Computed values

At the ωB97M-V//ωB97X-D3(BJ) level, gaseous Au (name: gold atom) (remark: not checked against measurements) shows an adiabatic ionisation potential (AIP) of 8.91 eV.
According to ωB97M-V//ωB97X-D3(BJ), gaseous C4H2F5 (SMILES FC1[CH]C(F)(F)C1(F)F) (remark: not checked against measurements) has an IE_ad (rearranged cation structure) of 8.03 eV.
At the r2SCAN-D4//ωB97X-D3(BJ) level, gaseous HfF4(OH2) (name: aquatetrafluorohafnium) (remark: not checked against measurements; DFT may falsely share the charge between the ion's pieces) shows an adiabatic ionization energy (cation is a weakly bound complex of fragments) of 11.76 eV.
At the ωB97M-V//ωB97X-D3(BJ) level, gaseous C4HF6 (SMILES FC1(F)[CH]C(F)(F)C1(F)F) (remark: not checked against measurements) shows an IE_ad (rearranged cation structure) of 8.39 eV.
At the B2GP-PLYP-D3(BJ)//ωB97X-D3(BJ) level, gaseous Mo(NtBu)Cl2 (name: (tert-butylimido)dichloromolybdenum) (remark: not checked against measurements) shows an adiabatic ionisation potential (AIP) of 7.70 eV and a vertical electron affinity of 1.48 eV.
According to B2GP-PLYP-D3(BJ)//ωB97X-D3(BJ), gaseous WO2Cl2 (name: dichlorodioxotungsten) (remark: not checked against measurements) has an adiabatic ionisation potential (AIP) of 11.71 eV, a vertical electron affinity of 1.31 eV, an electron affinity (adiabatic) of 1.99 eV and a vertical detachment energy of the anion of 2.60 eV.
According to ωB97M-V//ωB97X-D3(BJ), gaseous AlO2 (name: aluminium dioxide) (remark: not checked against measurements; a ground state's spin is unsure; spin-contaminated) has an IE_ad (rearranged cation structure) of 10.12 eV.
At the ωB97M-V//ωB97X-D3(BJ) level, gaseous CH3OC(O)CH2 (remark: not checked against measurements) shows an IE_ad (rearranged cation structure) of 8.38 eV.